r²SCAN run on TaWGeSi3 in P4mm, #99, biaxially strained by -0.8% in the (100) plane finished: calculated E_g = 0.0 eV